| Compound | Symmetry | Case | Method | Remark | Result |
|---|---|---|---|---|---|
| saturated GaN(10$\bar{1}$0) with one Ga–NH$_2$ bond per topmost Ga and one N–H bond per topmost N | - | band of the bend of NH bonded to three Ga (2 modes per cell) at the reacting site after the step N-H* + SiMe3(NMe2) → N-SiMe3* + HNMe2, 1.0 nm² surface cell | r2SCAN+rVV10 | the product may have lower forms | intensity-weighted harmonic frequency ΣI_iω_i/ΣI_i 960 cm^-1; harmonic vibrational frequency upon H-to-D isotopic substitution 733 cm^-1 |
| Si$_{0.5}$Ge$_{0.5}$(100) with Si–OH and Ge–H on every dimer, alternating sides along the dimer row | - | C atom (in C6H18N3Ti; bonded to 3 H and N; one of 6 alike) of the adsorbed product of the step O-H* + Ti(NMe2)4 → O-Ti(NMe2)3* + HNMe2, surface concentration Γ = 0.82 nm⁻² | PBEsol ΔSCF on r2SCAN+rVV10 geometries | not checked against measurements; one random arrangement of the alloy; the product may have lower forms | C 1s binding energy shift with respect to C bonded to 3 H and N in gaseous tetrakis(dimethylamido)titanium, average of 8 such atoms -0.74 eV |
| SiC | P63mc | interstitial Al at the C core of the basal 30° Shockley partial, 4H polytype, Burgers vector 1/3⟨1-100⟩, line along ⟨11-20⟩, glide plane (0001), core structure: glide set, with its core atoms paired along the line, one defect per 12.3 Å of line | r2SCAN meta-GGA | - | Al nearest-neighbour distance at the dislocation core (q = +1) 1.84 Å; Löwdin charge on Al at the dislocation core in charge state +1 0.94 e; distance r from the core center, most stable site, charge state +1 1.0 Å; excess Voronoi cell volume in the defect-free core at its preferred segregation site (charge state +1) -3.0 % |
| second transition state in the aqueous cleavage of the Si-N bond of Si(CH3)2(NH2)-NHSiH3 (a cluster model of SiCN) by two HF | - | 3 further explicit waters, etchant at 1 mol/L, its parts already together, associative path; at this point: 2 H transfers | ωB97M-V/SMD//B3LYP-D4 | - | Wiberg bond order (WBO) of the silicon–nitrogen bond to the leaving group 0.68; intrinsic atomic orbital (IAO) charge on the Si center 1.63 e; leaving N atom charge (IAO) -1.08 e |
| Fe_1 on bare monoclinic HfO$_2$($\bar{1}$11) | - | - | r2SCAN+rVV10 | functionals disagree on its spin | shortest adatom–O bond length at the saddle point of the hop with the lowest activation energy 1.98 Å; perpendicular height at the transition state for the most favourable hop, referenced to the clean surface's highest atom 1.09 Å; Bader charge at the saddle point of the lowest-barrier hop 0.21 e; magnitude of the adatom's Hirshfeld spin moment at the transition state of the lowest-barrier hop 3.96 μ_B |
| borophosphosilicate glass with three B and two P to 14 Si (modelled as Si28B6P4O75) | - | reaction B-O + CH3OH → B-OCH3 + H-O of one molecule with one B-O bond, at the bond with the lowest transition state found | rev-vdW-DF2 on r2SCAN+rVV10 geometries | barely checked against measurements; the glass is a bond-switching model; probably about 0.2 eV too low, to judge by coupled cluster on molecules | activation energy E$_a$ from the lowest-energy pre-reaction state at the bond 0.91 eV |
| C on O's site with added H near the interface of amorphous Al2O3 on amorphous InGaZnO4 | - | 1.2 Å into the amorphous InGaZnO4 from interface 1 | TASK | one site in one model; a metastable level in HSE06; the glass itself may hold the carrier; the passivant doesn't stay bonded at the defect; includes a wider rearrangement of the stack; an unsure charge correction; its depth differs with its charge; the same calculation in HSE06 missed its lab check | defect level (+7/+6) above E$_V$ of a-InGaZnO$_4$ 2.39 eV |
| hydroxylated hexagonal La$_2$O$_3$(0001) with a surface OH concentration of 10.0 × 10¹⁴ cm⁻² | - | N atom (in C6H18N3Zr; bonded to 2 C and Zr; accepting an H bond from O; one of 3 alike) of the adsorbed product of the step O-H* + Zr(NMe2)4 → O-Zr(NMe2)3* + HNMe2, surface concentration Γ = 0.83 nm⁻² | PBEsol ΔSCF on r2SCAN+rVV10 geometries | not checked against measurements; one of several forms of this termination; the surface is metastable, as it has a lower form; the product may have lower forms; a little less sure, as it converged slowly | core-level shift (CLS) of N 1s relative to N with 2 C and one Zr as bonded neighbours in the isolated Zr(NMe2)4 molecule -1.93 eV |